Calculations on ordered PtNiGe₀.₅Si₁.₅ (#6) (ε_biax = +1.6% in the (001) plane, all other strains zero) with PBEsol yield a density of states within about 0.2 eV of the Fermi energy of 0.314 states/eV per atom, a strain energy of 8.675 meV/atom and a direction-averaged in-plane stress σip (positive for tension) of 6.221 GPa.